Computed values

CCSD(T)//ωB97X-D3(BJ) predicts that the gas-phase dissociation 1,4-C6H4F2 → C6H3F2 (SMILES Fc1[c]cc(F)cc1) + H (parent molecule: 1,4-difluorobenzene) (remark: not checked against measurements) has a bond dissociation energy at 0 K of 4.93 eV.